diffusion of the Ir vacancy along the Σ5 (310)[001] symmetric tilt grain boundary in CsCl-type IrAl was studied in r2SCAN (remark: not checked against measurements), where its migration barrier in the easiest direction minus the bulk's, plus the segregation energy equals -1.18 eV.